{"formula": "monoclinic PtAg2Au", "sg": "C2/m, no. 12", "xc": "DFT (r2SCAN)", "interband ε2 averaged over 800–2500 nm": 16}
{"formula": "Ca3Al2TiO8", "sg": "P21", "xc": "DFT (r2SCAN)", "E_f [eV/atom]": -3.36}
{"formula": "MnPdTiSe4", "sg": "Cm", "xc": "DFT (r2SCAN)", "cell volume per atom [Å³ per atom]": 20.2}
{"formula": "Ag2HgSnTeS3", "sg": "Cm", "xc": "r2SCAN+rVV10", "Ag 4d electron count per atom (filled states)": 9.8, "band center ε_4d − E_VBM of occupied Ag states [eV]": -3.58, "Hg 5d electron count per atom (filled states)": 10, "band center ε_5d − E_VBM of occupied Hg states [eV]": -7.03, "Sn 5s electron count per atom (filled states)": 1.2, "band center ε_5s − E_VBM of occupied Sn states [eV]": -8.82}
{"formula": "triclinic LiTlCuBr4", "sg": "P-1, no. 2", "xc": "r2SCAN+U+rVV10", "electric field gradient Vzz at Li [×10²¹ V/m²]": 0.055, "lithium electric field gradient (EFG) asymmetry parameter": 0.68, "size of the Li NMR quadrupolar coupling CQ [MHz]": 0.053, "max. NQR freq. (Li) [MHz]": 0.029, "electric field gradient Vzz at Tl [×10²¹ V/m²]": 5.14, "thallium electric field gradient (EFG) asymmetry parameter": 0.64}
{"formula": "tetragonal ZrMnPd14", "sg": "P4/mmm, no. 123", "xc": "DFT (r2SCAN)", "magnetic moment at the Zr site [Bohr magnetons]": -0.05, "magnetic moment at the Mn site [Bohr magnetons]": 4.21}
{"formula": "tetragonal Hf2Ir5GaB2", "sg": "P4/mbm, no. 127", "xc": "DFT (r2SCAN)", "minimum Ir–B interatomic distance [Å]": 2.25, "minimum Hf–B interatomic distance [Å]": 2.60, "minimum Ir–Ga interatomic distance [Å]": 2.64}
{"formula": "orthorhombic GeSF2", "sg": "Pnna, no. 52", "xc": "hybrid DFT (HSE06)", "calculated min. direct gap [eV]": 4.31, "calculated band gap in the presence of spin-orbit coupling [eV]": 4.31}
{"formula": "trigonal KNiIrBr6", "sg": "P312, no. 149", "xc": "r2SCAN+U+rVV10 shifted to the HSE06 gap", "refractive index perpendicular to the c axis at 589 nm": 2.10, "refractive index along the c axis at 589 nm": 1.99}
{"formula": "cubic VCr", "sg": "Pm-3m, no. 221", "xc": "DFT (r2SCAN)", "magnetic moment per atom [μ_B/atom]": 0.35}
{"formula": "monoclinic NaPb2NpBr8", "sg": "P2/m, no. 10", "xc": "r2SCAN+rVV10", "calculated band gap Eg [eV]": 1.86}
{"formula": "tetragonal Co3Ni", "sg": "I4/mmm, no. 139", "xc": "DFT (r2SCAN)", "magnetic moment at the Ni site [Bohr magnetons]": 0.70}